Computed values

Compound & Space group & Case & Theory & Result & expt. \\
\hline
P4SiSnZn2 & I-4 & - & r2SCAN & volume 20.7 Å^3/atom & - \\
MnNi2Pt & P4/mmm & - & r2SCAN & magnetization M 1.36 Bohr magnetons per atom & - \\
Hf3InB4 & P-6m2 & - & r2SCAN & density 11.18 g/cm3; energy above the convex hull of competing phases 11 meV atom⁻¹; atomisation energy per atom 6.66 eV per atom; electronic DOS g(EF) 0.24 per eV per atom & - \\
Ba2O8Si3 & P21 & - & r2SCAN & compression modulus 63 GPa & - \\
AlBi4Cs4Ga & P21/m & element: Cs & r2SCAN, harmonic & lowest Γ-point optical phonon frequency (r2SCAN, negative if imaginary) 22 cm⁻¹; highest optical phonon frequency at the Gamma point calculated with r2SCAN without LO/TO splitting 325 cm⁻¹; softest cell-doubling zone-boundary phonon in r2SCAN (imaginary frequencies given as negative) 13 cm⁻¹; r²SCAN minimum phonon frequency (negative if imaginary, otherwise set to 0) 0 cm⁻¹; highest r2SCAN phonon frequency 326 cm⁻¹; mean vibrational frequency from the r²SCAN functional 83 cm⁻¹ & - \\
CaO6V2(001) surface & I4/mmm & - & r2SCAN & ionization potential 8.18 eV & - \\
Al5La3O12 & Ia-3d & - & r2SCAN & first-step mass uptake from ice 2.4 % & - \\
P2Pd3S2Se6 & P-3m1 & - & r2SCAN+rVV10 & heat of formation -0.29 eV per atom & - \\
La4Mg2P3S2 & P-3m1 & - & r2SCAN+rVV10 & minimum ħω_p over polarizations 1.15 eV; ratio of the second-largest to the largest principal plasma energy 1; solar absorption efficiency of a flat surface 56 %; T_vis (daylight, 200 nm thick film) 7 %; localised surface plasmon Q factor (−ε1/ε2) for 555 nm light 0.00; R at 555 nm 19 % & - \\
zinc-blende CdSe & F-43m & temperature: 300, grain: 50 & r2SCAN & κL along the highest-κ direction at 300 K (r2SCAN, BTE) 8.18 W m⁻¹ K⁻¹; average lattice thermal conductivity κL at 300 K without isotope scattering (Boltzmann transport equation, r2SCAN) 8.44 W m⁻¹ K⁻¹; four-phonon scattering fraction for heat-carrying modes at 300 K from the Boltzmann transport equation with r2SCAN 37.3 %; cutoff MFP giving half of the total lattice thermal conductivity at 300 K by the BTE with the r2SCAN meta-GGA 180.6 nm; r2SCAN phonon thermal conductivity in the a direction at 300 K from Boltzmann transport theory 8.18 W m⁻¹ K⁻¹; lattice thermal conductivity along the b axis at 300 K (BTE, r2SCAN) 8.18 W m⁻¹ K⁻¹ & CdSe (hexagonal, point group 6mm, P63mc): thermal conductivity 6.2 W/(m K) (single crystal, in the basal plane, 293 K) \\
AgB2LiS6Sr2 & P21/c & temperature: 300 & Boltzmann equation in r2SCAN & average lattice thermal conductivity at 300 K from the Boltzmann transport equation with r2SCAN 0.40 W m⁻¹ K⁻¹; smallest principal value of the lattice thermal conductivity tensor at 300 K from the Boltzmann transport equation with r²SCAN 0.30 W m⁻¹ K⁻¹; max-to-min anisotropy ratio of the phonon thermal conductivity at 300 K from r²SCAN BTE calculations 1.58; mean relative phonon linewidth at 300 K (BTE, r2SCAN) 7.53 %; coherence fraction κC/(κP + κC) at 300 K from r2SCAN BTE calculations 59.58 % & - \\
Ba5Bi6 & Fdd2 & - & r2SCAN+rVV10 & density 6.88 g/cm3; energy above the convex hull of competing phases 77 meV atom⁻¹; atomisation energy per atom 3.36 eV per atom & - \\
MAX-phase CGaNb2 & - & - & PBEsol & compression modulus 192 GPa & - \\
Ge3MnO8 & Cmmm & - & r2SCAN & volume 9.3 Å^3/atom & - \\
IrRhS4Tl2 & R-3m & - & r2SCAN+rVV10 & volume 20.1 Å^3/atom & - \\
H3NO6Sr2 & P-62m & - & r2SCAN & compression modulus 61 GPa & - \\
B2Ba2O12Ta2Ti & R-3 & - & r2SCANh & computed E_gap 3.35 eV & - \\
HfNiSi & P-62m & - & r2SCAN & compression modulus 180 GPa & - \\
Al2Zr2GeO6(BO3)2 & C2 & (100) surface & r2SCAN & γ_surf 1.19 J/m² & - \\
ordered Cs2Te1.5S1.5(012) surface & P21 & - & r2SCAN+rVV10 & γ_surf 0.27 J/m² & - \\
Si2Te3(100) surface & C2/c & - & r2SCAN & γ_surf 0.04 J/m² & - \\
S3Sc4 & Cmmm & - & r2SCAN & λL (clean limit) 79 nm; clean-limit coherence length (r2SCAN, with any SOC correction) 2585 nm; λ⟨ω²⟩ (r2SCAN, with any SOC correction) 220 meV²; α²F-weighted log-average phonon energy from r2SCAN, including any correction for SOC 20.9 meV & - \\
Ag6SiZn2 & Imm2 & - & r2SCAN & magnetization M 0.00 Bohr magnetons per atom & - \\
C3N4Ti8 & C2/m & - & r2SCAN & compression modulus 256 GPa & - \\